We ran r2SCAN+rVV10 on the ligand transfer F* + SiCl4 → Cl* + SiFCl3, which hands Cl to the added Ga atom (originally bonded to 6 F) on (01-12) surface of GaF3 with one extra GaF3 unit (2.01 nm² cell) (remark: the product has a lower form) and found that its ZPE(separated products) − ZPE(separated reactants) is 0.00 eV.
We ran r2SCAN+rVV10 on the etch step (*As)2(*AsH)GaBr → the surface without it + GaBr(g) (GaBr leaving; once the site has reacted with 1 HBr) on uncovered GaAs (110) crystal face (1.35 nm² cell) and found that its zero point correction to the reaction energy (separated products) is -0.06 eV.